Crystal & Symmetry & Case & Method & Remark & Result & observed \\
\hline
CuZn2As2O8 & P-1 & (001) surface, 12.6 Å film & PBEsol0 & - & calculated band gap 4.59 eV & - \\
monoclinic ordered Hf$_{0.125}$Zr$_{0.875}$Si & C2 & - & PBE & - & density of states within about 0.4 eV of the Fermi level 0.343 states/eV per atom; energy of mixing from ZrSi and HfSi in the Cmcm structure 0.101 meV/atom & - \\
ordered GaTe$_{0.5}$Se$_{0.5}$ & - & sheet & PBEsol & doubtful & ionization energy 5.10 eV & - \\
(100) orthorhombic PtNiSi$_{2}$ surface & Pmn2$_{1}$ & 3.5 Å thick film & PBEsol & - & surface energy 1.67 J/m2 & - \\
hexagonal Hf$_{4}$AlN$_{3}$ & P6$_{3}$/mmc & neutral antisite Hf on the Al sublattice (Hf$_\text{Al}$), pure-element reservoirs, 48-atom supercell & PBE & doubtful & defect formation energy 1.16 eV & - \\
Al6As3SbP2 & Cm & - & PBE & doubtful: it includes the strain energy of another functional's geometry & energy of formation -0.46 eV/atom & - \\
HfSiC2 & P3m1 & N substituting for C (next to 4 Si), 25% N & r2SCAN & doubtful: the moment doesn't fit the electron count, so bands are partly filled on this k-mesh & calculated widest gap near the Fermi level 0.493 eV; calculated gap between filled and empty levels 0.000 eV & - \\
rhombohedral CaS & R$\bar{3}$m & Cl at the S position (Cl$_\text{S}$), +1.2% (111) epitaxial strain, dopant fraction 1/16 & PBEsol & doubtful: it includes the strain energy of another functional's geometry & substitution energy 0.75 eV & - \\
trigonal Ga$_{2}$AlP$_{3}$ & P3m1 & neutral Al vacancy (V$_\text{Al}$) (site 2 of 2), pure-element reservoirs, 48-atom supercell & MS2 & doubtful: it includes the strain energy of another functional's geometry & defect formation energy 5.24 eV & - \\
(100) orthorhombic InI surface & Cmcm & 4.7 Å thick film & r2SCAN & - & mean distance to the nearest neighbour 3.210 Å; distance between the film's outermost nuclei 2.744 Å; shortest distance between two atoms 3.210 Å & - \\
FeCoNi & I4mm & Pt substituting for Co, 1 in 9 & revPBE & doubtful: it includes the strain energy of another functional's geometry & substitution energy -0.42 eV & - \\
BiSbTe3 & R3m & sheet, 2 layers & HSE06@PBE & - & calculated smallest direct gap 0.722 eV & - \\
orthorhombic ordered Nb$_{0.5}$Ta$_{0.5}$Si & Pmm2 & Pb at the Ta position (Pb$_\text{Ta}$), 1-in-8 replacement & PBEsol & - & substitution energy 3.46 eV & - \\
2H-SnS2 & P-3m1 & sheet, 1 layer & LDA & - & electron affinity 5.53 eV & SnS2 (P-3m1): electron affinity = 4.24 eV \\
trigonal Al$_{6}$As$_{2}$PSb$_{3}$ & P31m & Ga at the Al position (Ga$_\text{Al}$) (next to 1 As and 3 Sb), 1-in-18 replacement & PBEsol & - & calculated widest gap near the Fermi level 0.256 eV; calculated gap between filled and empty levels 0.256 eV & - \\
2H-WTe$_{2}$ & P6$_{3}$/mmc & sheet, 2-layer-thick film & PBE & - & calculated smallest direct gap 1.054 eV & - \\